DFT results

According to rev-vdW-DF2, SiH2Cl(ads) on Si-terminated WSi2(112), tetragonal phase (remark: this method missed its lab check) has an E_form (ref. SiH4(g), HCl(g), H2(g)) of -1.70 eV.
According to PBEsol on HSE06 geometries, C on Al's site next to interstitial H in α-Al2O3 [R-3c] (charge +1, spin 1/2, about C1 symmetry, nucleus: Al with 6 O at 1.82 to 2.22 Å, 3.23 Å from the atom with the most spin) (remark: this charge is never the stable one; the isotropic part lacks core polarization) has a ²⁷Al isotropic hyperfine coupling constant of 18.1 MHz and an axial part b of the aluminum-27 hyperfine interaction (A∥ = A_iso + 2b) of 1.43 MHz.
At the harmonic transition-state theory on optB88-vdW//rev-vdW-DF2 level, the decomposition of chemisorbed or physisorbed Al(CH3)Cl to surface-bound Al(CH3) and Cl on Al/Co-terminated CoAl(110) (remark: the same calculation in rev-vdW-DF2 missed its lab check on barriers) shows a log10 kf(200 °C) in s⁻¹ of 10.9, a log10 kf(300 °C) in s⁻¹ of 11.1, a log10 kf(400 °C) in s⁻¹ of 11.3 and a log10 of the reverse rate constant in s⁻¹ at 300 °C, per site at unit coverages of 9.3.
At the r2SCAN + transition-state theory with a kT/h prefactor level, regular O site near the interface between amorphous In2O3 and amorphous HfO2 on top of it (1.0 Å into the amorphous HfO2 from interface 1, total charge +1, reaction: O-H → H on another O, sought towards the channel's middle) (remark: one path at one site in one model; not checked against measurements) shows a log10 k_−1 (k_−1 in s⁻¹, reverse step, ZPE-corrected) at 125 °C of 7.5 and a log10 k_−1 (k_−1 in s⁻¹, reverse step, ZPE-corrected) at 400 °C of 9.9.
According to r2SCAN+rVV10, a slab model of the orthorhombic Pca21 HfO2 (100) surface (free-standing, 6 cation layers) (polar axis c, 1×2 cell, bare, doped with 2 Al for Hf and 1 O vacancy per 51 Å² cell, dopants in the middle layers) (remark: not checked against measurements; the doped film is only metastable) has a dissolution energy of α-Al₂O₃ in the host, with monoclinic HfO2 expelled of 1.290 eV per Al and an absolute change in vacuum-level offset upon doping of 0.34 eV.
According to r2SCAN+rVV10//rev-vdW-DF2, CH2C(C)CH adsorbed on Ru(10-15) (remark: the same calculation in rev-vdW-DF2 missed its lab check) has an E_form using CH4 gas and H2 gas as references of 3.69 eV.
At the transition-state theory on r2SCAN+rVV10 level, the reaction Ru(tmm)(CO)3 → Ru(tmm)(CO)2* + CO (Ru(tmm)(CO)3 = tricarbonyl(trimethylenemethane)ruthenium) on amorphous Si2N2O surface terminated with 1.7 NH2, 3.4 OH and 3.4 NH groups per nm² (1.18 nm² cell, gas at 10 Pa) (remark: this method missed its lab check on sticking probabilities; its edge-sharing tetrahedra may be unusually reactive; one patch of a glass that a learned potential made; the slab has a lower form; with estimated vibrations) shows a kB T² d ln k/dT for the reaction from the adsorbed state at 250 °C of 1.67 eV, a log₁₀ of the Arrhenius prefactor for the surface reaction starting from the adsorbed state, in s⁻¹, at 250 °C of 13.3, a log10 of the rate constant from the adsorbed state in s⁻¹ at 250 °C of -2.7, a log10 of the back-reaction rate constant in s⁻¹ at 250 °C of 8.8 and a log10 of the reactive sticking coefficient at 250 °C of -14.0.
At the optB88-vdW//rev-vdW-DF2 level, the surface species AlH2(pentane-2,4-dionato) on aluminum/nickel-terminated NiAl(110) (acac: acetylacetonate) (remark: the same calculation in rev-vdW-DF2 missed its lab check) shows a ΔE_ads (negative for stable adsorption) of -1.84 eV and an E_form using solid Al and CH4, H2O and H2 gases as references of 2.05 eV.